{"compound": "reaction Mo((CH3)3CN)2(N(CH3)2)2* → Mo(CH3C(CH2)(CH3)N)((CH3)3CN)(N(CH3)2)2* + H* on Mo(321) precovered with 7.8 H per nm²", "system": "periodic surface cell of 1.67 square nanometres", "method": "RPBE//rev-vdW-DF2", "TS energy vs. gas-phase reactant [eV]": 0.84, "change in apparent activation energy relative to the clean surface, both measured from the gas phase [eV]": 1.00}
{"compound": "a-HfO2 with 6.7 surface OH sites per nm²", "system": "band of the bend of OH bonded to two Hf (the 4th highest in wavenumber of 4 such; one mode per cell) at the reacting site before the step O-H* + HfCl4 → O-HfCl3* + HCl, slab model with a cell area of 1.2 nm²", "method": "r²SCAN+rVV10", "remark": "such values missed their lab check in r2SCAN+rVV10; one small patch, and a learned potential made the glass; less sure, as it couples to atoms that were held", "harmonic wavenumber [cm⁻¹]": 455, "harmonic freq. (deuterated, H → D) [cm⁻¹]": 339}
{"compound": "α-Al2O3(0001) (hydroxylated, bridging OH: 15.3 nm⁻²)", "system": "band of the C-C stretch of CH2 bonded to C and Si (mixed with the C-C stretch of CH3 bonded to C; rock of CH3 bonded to C; the lower in wavenumber of 2 such; one mode per cell) at the reacting site after the step O-H* + Si(nPr)Cl3 → O-Si(nPr)Cl2* + HCl, slab model with a cell area of 1.4 nm²", "method": "rev-vdW-DF2", "remark": "such values missed their lab check in r2SCAN+rVV10; the product may have lower forms", "harmonic wavenumber [cm⁻¹]": 882}
{"compound": "Al2Pt", "space_group": "Fm-3m, #225", "system": "vacancy-mediated migration of Ni, substitutional on the Al site, paired with V_Al", "method": "PBEsol on r²SCAN geometries", "remark": "not checked against measurements", "solute–vacancy binding energy (positive = attractive) [eV]": 0.29}
{"compound": "orthorhombic S3Sb2", "system": "point defect Mo_i", "method": "r²SCAN+rVV10", "remark": "the spin is unsure; a lower state may be missing; this charge state isn't settled", "local magnetic moment on the Mo atom in charge state +4, within its PAW sphere [μB]": 1.55, "local magnetic moment on the Mo atom in charge state +3, within its PAW sphere [μB]": 2.21, "local magnetic moment on the Mo atom in charge state -1, within its PAW sphere [μB]": 0.77, "local magnetic moment on the Mo atom in charge state -3, within its PAW sphere [μB]": 0.77, "local magnetic moment on the Mo atom in charge state -4, within its PAW sphere [μB]": 1.44}
{"compound": "Cl monomer on Au(111)", "method": "transition-state theory on PBEsol with r²SCAN+rVV10's prefactor", "remark": "the same calculation in r2SCAN+rVV10 missed its lab check on barriers; only a scale, as the barrier is under 3 kT", "Γ_hop per path in the easiest direction at 25 °C [s⁻¹]": 2.3e+11, "Γ_hop per path in the easiest direction at 100 °C [s⁻¹]": 3.5e+11, "Γ_hop per path in the easiest direction at 250 °C [s⁻¹]": 5.8e+11, "Γ_hop per path in the easiest direction at 400 °C [s⁻¹]": 7.6e+11}
{"compound": "β-Si3N4(10-10) with 4.5 NH2 and 4.5 NH per nm², after adsorbing 0.8 HCl per nm²", "system": "1.32 nm² cell", "method": "r²SCAN+rVV10", "remark": "from a provisional projection", "⟨ICOHP⟩ of H–N bonds, added H bound to 1 N [eV]": -8.52, "⟨ICOBI⟩(H–N), added H, CN_N = 1": 0.77}
{"compound": "bare rutile-phase TiO2 (110) substrate", "system": "C atom (in C6H18HfN3; bonded to 3 H and N; one of 6 alike) of reacted Hf(NMe2)4 (split into C6H18HfN3 (on O and Ti) and C2H6N (on Ti)), coverage 0.87 × 10¹⁴ cm⁻²", "method": "r²SCAN ΔSCF on r²SCAN+rVV10 geometries", "remark": "not checked against measurements; other products may be lower", "C 1s binding-energy shift relative to gas-phase Hf(NMe2)4 (C bonded to 3 H and N), averaged over 8 atoms of this kind [eV]": 0.14, "initial-state C 1s chemical shift relative to C bonded to 3 H and N in gaseous Hf(NMe2)4, averaged over 8 such sites [eV]": 1.60, "final-state (screening) contribution to the C 1s core-level shift relative to C bonded to 3 H and N in gaseous Hf(NMe2)4, a mean over 8 such atoms [eV]": -1.46}
{"compound": "Si(110), with one H on each top Si atom", "system": "etch step (*Si)(*SiH)2SiH + H2O(g) + H2O(g) → (*SiH)2SiH(OH) + *SiH + H2O(g) (H2O breaking the Si-Si back bond, with a second H2O as the proton's relay), 1.25 nm² cell", "method": "rev-vdW-DF2//r²SCAN+rVV10", "remark": "r2SCAN+rVV10 missed its lab check on barriers; a higher saddle may lie on the way; a lower path may exist; the saddle covers only a later part of the step; the saddle covers only part of the step", "reverse activation energy relative to the adsorbed products [eV]": 1.70}
{"compound": "Al(acac)I2 adsorbed on the Al termination of NiAl(100)", "system": "acac: acetylacetonate", "method": "detailed balance with unit sticking on r²SCAN+rVV10//rev-vdW-DF2", "remark": "the same calculation in rev-vdW-DF2 missed its lab check on binding energies", "log10 of the desorption rate constant in s⁻¹ at 200 °C": -23.4, "log10 of the desorption rate constant in s⁻¹ at 300 °C": -15.9, "log10 of the desorption rate constant in s⁻¹ at 400 °C": -10.7}
{"compound": "substitutional Ru on the W site with an adjacent H adatom in freestanding single-layer 2H-WS2", "method": "HSE06", "remark": "a hybrid suits the metal reservoir poorly; a lower bound, as the guest's own compounds aren't counted; not checked against measurements", "formation energy in the neutral charge state (W-rich limit, μ_Ru from hcp Ru, μ_H from H2 gas) [eV]": 2.96, "formation energy in the neutral charge state (S-rich limit, μ_Ru from hcp Ru, μ_H from H2 gas) [eV]": 0.21}
{"compound": "cleavage of CH3CH* into CH2CH* and H* on Al/Cu-terminated η2-CuAl(001) (setting with b shortest and a longest)", "method": "rev-vdW-DF2", "dTS(C-H), breaking bond [Å]": 1.80, "imaginary frequency of the transition state (magnitude, rigid slab) [cm⁻¹]": 638, "net adsorbate charge at the transition state from Bader analysis [e]": -1.49, "zero-point energy correction to the forward activation energy [eV]": -0.16}
{"compound": "B2Ti", "space_group": "P6/mmm, #191", "system": "point defect In_B, rich limits from the elemental reference phases or the onset of spontaneous vacancy formation, neglecting secondary compound phases", "method": "PBEsol on r²SCAN geometries", "remark": "not checked against measurements; may not be converged with the cell's size", "dissolution energy of In from bulk In (Ti-rich) [eV]": 6.88, "dissolution energy of In from bulk In (B-rich) [eV]": 8.58}
{"compound": "loss of one H atom from adsorbed AlHI2 to the surface, forming AlI2* and H*, on Al-terminated Ni2Al3(10-11)", "method": "harmonic transition-state theory on rev-vdW-DF2", "remark": "this method missed its lab check on barriers", "log10 of the forward rate constant in s⁻¹ at 200 °C": 7.1, "log10 of the forward rate constant in s⁻¹ at 300 °C": 8.1, "log10 of the forward rate constant in s⁻¹ at 400 °C": 8.8, "lg(k_rev/s⁻¹) at 300 °C, site-normalised, unit coverages": 9.7, "reactive sticking coefficient at 300 °C (log10)": 0.0}
{"compound": "(-111) surface of monoclinic ZrO2, hydroxylated with 2.3 terminal and 2.3 bridging OH plus 2.3 H2O per nm²", "system": "reaction O-H* + TiCl4 → O-TiCl3* + HCl (first ligand exchange), computational cell spanning 1.33 nm^2", "method": "r²SCAN+rVV10", "remark": "other bonds change too", "ZPE(TS) − ZPE(adsorbed reactants) [eV]": -0.05, "zero-point energy of the transition state relative to that of the isolated reactants [eV]": -0.01, "ΔZPVE from isolated reactants to isolated products [eV]": -0.11}
{"compound": "SrTiO3 in the cubic Pm-3m structure with 3.7% of the Ti atoms replaced by Hf (6.2×10²⁰ cm⁻³)", "system": "periodic dopants in charge state q = 0, undoped lattice parameters from r2SCAN, w/o SOC", "method": "LAK on r²SCAN geometries", "remark": "not checked against measurements; forms that distort the whole host were lower", "ΔEC on doping, lowest sublevel of the split edge [eV]": 0.021, "spectral weight carried by the lowest level arising from the conduction-band-edge splitting [%]": 89, "dopant-induced shift of the second-lowest CBM sublevel [eV]": 0.239, "unfolded spectral weight of the second-lowest component of the split conduction band minimum [%]": 10}